Calculated properties

Crystal; Space group; Method; Remark; Result
Fr2BiCuCl6; Fm-3m; r2SCAN+rVV10 shifted to the HSE06 gap; -; "direct absorption at 589 nm 0.00 per μm; efficiency of an ideal solar cell 0.5 μm thick by direct absorption 1.9 %"
CaFeC; P4/nmm, #129; r2SCAN+rVV10; metallic, and in good metals electrons carry most of the heat; "bulk over shear modulus 1.59; longitudinal sound speed 5.62 km/s; transverse sound speed 3.29 km/s; mean sound speed 3.65 km/s; Debye temperature 431 K; minimum lattice thermal conductivity 1.1 W/(m K)"